First-principles data

monoclinic La4GeSbSe2 (P2/m) was studied in r2SCAN+rVV10, where its nearest neighbours (La–Ge) equals 3.07 Å, its nearest neighbours (La–Se) equals 3.09 Å and its nearest neighbours (La–Sb) equals 3.16 Å.

orthorhombic Sn2Au5Ba (Immm) was studied in r²SCAN, where its states at Fermi level with spin-orbit coupling equals 0.38 per eV per atom.

Within r2SCAN+rVV10, tetragonal CdCaCs2P2 (P-4m2) is found to have a nearest neighbours (Ca–P) of 2.80 Å, a nearest neighbours (Cd–P) of 2.80 Å and a nearest neighbours (Cs–P) of 3.67 Å.

Within r2SCAN+rVV10, ZnAuTe2 (I-42d) is found to have a states at the Fermi level of 0.66 per eV per atom.